a free-standing (001) film of 6 cation layers cut from polar orthorhombic (Pca21) HfO2, polar axis c, 1×2 cell, with 2 × (OH⁻ added on the positive face and H⁺ added on the negative face), doped with 1 Ba for Hf and 1 O vacancy per 52 Å² cell, dopants in the outermost cation layer at the polarization's negative face by r2SCAN+rVV10 (remark: not checked against measurements) -> mean change on doping in the bond vectors of cation layer 1, counted from the polarization's positive face 0.00 Å, mean change on doping in the bond vectors of cation layer 2, counted from the polarization's positive face 0.01 Å, mean change on doping in the bond vectors of cation layer 3, counted from the polarization's positive face 0.02 Å, mean change on doping in the bond vectors of cation layer 4, counted from the polarization's positive face 0.06 Å, mean change on doping in the bond vectors of cation layer 5, counted from the polarization's positive face 0.31 Å, mean change on doping in the bond vectors of cation layer 6, counted from the polarization's positive face 0.66 Å
slab model of the monoclinic Hf₀.₅Zr₀.₅O₂ (001) surface (P21/c, free-standing, 6 cation layers), Hf and Zr in alternate planes, 2×1 cell, bare, doped with 2 N for O and 1 O vacancy per 53 Å² cell, dopants in the middle layers by r2SCAN+rVV10 (remark: not checked against measurements; the doped film is only metastable) -> mean Δ bond vector, doped vs undoped, cation layer 1 from the face with the higher undoped vacuum level 0.02 Å, mean Δ bond vector, doped vs undoped, cation layer 2 from the face with the higher undoped vacuum level 0.04 Å, mean Δ bond vector, doped vs undoped, cation layer 3 from the face with the higher undoped vacuum level 0.09 Å, mean Δ bond vector, doped vs undoped, cation layer 4 from the face with the higher undoped vacuum level 0.34 Å, mean Δ bond vector, doped vs undoped, cation layer 5 from the face with the higher undoped vacuum level 0.20 Å, mean Δ bond vector, doped vs undoped, cation layer 6 from the face with the higher undoped vacuum level 0.06 Å
substrate-free HfO₂ film with a thickness of 6 cation layers, cut parallel to the (100) plane of the polar Pca21 crystal, polar axis c, 1×2 cell, bare, doped with 2 N for O and 1 O vacancy per 51 Å² cell, dopants in the middle layers by r2SCAN+rVV10 (remark: not checked against measurements; the doped film is only metastable) -> dopant-induced mean bond-vector change of cation layer 1 (counted from each surface and averaged over both faces) 0.17 Å, dopant-induced mean bond-vector change of cation layer 2 (counted from each surface and averaged over both faces) 0.22 Å, dopant-induced mean bond-vector change of cation layer 3 (counted from each surface and averaged over both faces) 0.25 Å
substrate-free HfO₂ film with a thickness of 6 cation layers, cut parallel to the (100) plane of the polar Pca21 crystal, polar along c, bare 1×2 cell, Ce-doped (1 Ce for Hf per 51 Å² cell), dopants in the innermost layers by r2SCAN+rVV10 (remark: not checked against measurements) -> dopant-induced mean bond-vector change of cation layer 1 (counted from each surface and averaged over both faces) 0.01 Å, dopant-induced mean bond-vector change of cation layer 2 (counted from each surface and averaged over both faces) 0.05 Å, dopant-induced mean bond-vector change of cation layer 3 (counted from each surface and averaged over both faces) 0.08 Å